Calculated properties

an isolated pair of neutral Mg and Sc atoms, lowest electronic state found, head-on collision, by centre-of-mass energy; scalar-relativistic PBE0 (remark: not checked against measurements); internuclear separation at closest approach for E = 1 eV: 2.269 angstrom; internuclear separation at closest approach for E = 3 eV: 1.949 angstrom; internuclear separation at closest approach for E = 10 eV: 1.541 angstrom; internuclear separation at closest approach for E = 30 eV: 1.222 angstrom; internuclear separation at closest approach for E = 100 eV: 0.908 angstrom; internuclear separation at closest approach for E = 300 eV: 0.628 angstrom
isolated neutral Fe–Re atom pair, lowest state identified, atoms colliding head-on, vs. initial relative kinetic energy; scalar-relativistic ωB97M-V (remark: not checked against measurements; lacks spin-orbit coupling, which matters here); internuclear separation at closest approach for E = 1 eV: 1.952 angstrom; internuclear separation at closest approach for E = 3 eV: 1.744 angstrom; internuclear separation at closest approach for E = 10 eV: 1.461 angstrom; internuclear separation at closest approach for E = 30 eV: 1.268 angstrom; internuclear separation at closest approach for E = 100 eV: 1.049 angstrom
an isolated pair of neutral Pt atoms, lowest electronic state found, head-on collision, by centre-of-mass energy; scalar-relativistic MP2 (remark: not checked against measurements; lacks spin-orbit coupling, which matters here); internuclear separation at closest approach for E = 1 eV: 1.856 angstrom; internuclear separation at closest approach for E = 3 eV: 1.799 angstrom; internuclear separation at closest approach for E = 10 eV: 1.672 angstrom; internuclear separation at closest approach for E = 30 eV: 1.492 angstrom; internuclear separation at closest approach for E = 100 eV: 1.252 angstrom
isolated neutral Ti–Sn atom pair, lowest state identified, atoms colliding head-on, vs. initial relative kinetic energy; scalar-relativistic LDA (remark: not checked against measurements); internuclear separation at closest approach for E = 1 eV: 1.900 angstrom; internuclear separation at closest approach for E = 3 eV: 1.810 angstrom; internuclear separation at closest approach for E = 10 eV: 1.622 angstrom; internuclear separation at closest approach for E = 30 eV: 1.391 angstrom; internuclear separation at closest approach for E = 100 eV: 1.108 angstrom; internuclear separation at closest approach for E = 300 eV: 0.841 angstrom
an isolated pair of neutral Sr and Y atoms, lowest electronic state found, head-on collision, by centre-of-mass energy; scalar-relativistic MP2 (remark: not checked against measurements); internuclear separation at closest approach for E = 30 eV: 1.523 angstrom; internuclear separation at closest approach for E = 100 eV: 1.191 angstrom; internuclear separation at closest approach for E = 300 eV: 0.909 angstrom; internuclear separation at closest approach for E = 1000 eV: 0.641 angstrom
isolated neutral Ru–Sb atom pair, lowest state identified, atoms colliding head-on, vs. initial relative kinetic energy; scalar-relativistic ωB97M-V (remark: not checked against measurements); internuclear separation at closest approach for E = 1000 eV: 0.709 angstrom; internuclear separation at closest approach for E = 3000 eV: 0.511 angstrom
an isolated pair of neutral Y and I atoms, lowest electronic state found, head-on collision, by centre-of-mass energy; scalar-relativistic LDA (remark: not checked against measurements); internuclear separation at closest approach for E = 1000 eV: 0.702 angstrom; internuclear separation at closest approach for E = 3000 eV: 0.4973 angstrom
an isolated pair of neutral Ca and W atoms, lowest electronic state found, head-on collision, by centre-of-mass energy; scalar-relativistic CCSD(T) (remark: not checked against measurements; lacks spin-orbit coupling, which matters here; less sure, as one determinant describes the pair poorly); internuclear separation at closest approach for E = 3 eV: 1.914 angstrom
isolated neutral Be–Re atom pair, lowest state identified, atoms colliding head-on, vs. initial relative kinetic energy; scalar-relativistic MP2 (remark: not checked against measurements; lacks spin-orbit coupling, which matters here); internuclear separation at closest approach for E = 1 eV: 1.783 angstrom; internuclear separation at closest approach for E = 3 eV: 1.555 angstrom; internuclear separation at closest approach for E = 10 eV: 1.288 angstrom; internuclear separation at closest approach for E = 30 eV: 1.042 angstrom; internuclear separation at closest approach for E = 100 eV: 0.791 angstrom
an isolated pair of neutral Na and Te atoms, lowest electronic state found, head-on collision, by centre-of-mass energy; scalar-relativistic PBE0 (remark: not checked against measurements); internuclear separation at closest approach for E = 1000 eV: 0.516 angstrom; internuclear separation at closest approach for E = 3000 eV: 0.3457 angstrom
an isolated pair of neutral B and S atoms, lowest electronic state found, head-on collision, by centre-of-mass energy; scalar-relativistic ωB97M-V (remark: not checked against measurements); internuclear separation at closest approach for E = 1 eV: 1.213 angstrom; internuclear separation at closest approach for E = 3 eV: 1.175 angstrom; internuclear separation at closest approach for E = 10 eV: 1.081 angstrom; internuclear separation at closest approach for E = 30 eV: 0.929 angstrom; internuclear separation at closest approach for E = 100 eV: 0.679 angstrom; internuclear separation at closest approach for E = 300 eV: 0.4604 angstrom
an isolated pair of neutral Ne and Ga atoms, lowest electronic state found, head-on collision, by centre-of-mass energy; scalar-relativistic CCSD(T) (remark: not checked against measurements); internuclear separation at closest approach for E = 1 eV: 1.977 angstrom; internuclear separation at closest approach for E = 3 eV: 1.647 angstrom; internuclear separation at closest approach for E = 10 eV: 1.338 angstrom; internuclear separation at closest approach for E = 30 eV: 1.099 angstrom; internuclear separation at closest approach for E = 100 eV: 0.860 angstrom; internuclear separation at closest approach for E = 1000 eV: 0.4239 angstrom